Compound & Symmetry & System & Method & Remark & γ$_{surf}$ [J m⁻²] \\
\hline
AlGa$_{2}$As$_{3}$(010) surface & Imm2, No. 44 & 6.0-Å-thick slab & GGA-PBE & doubtful: it includes the strain energy of another functional's geometry & 0.59 \\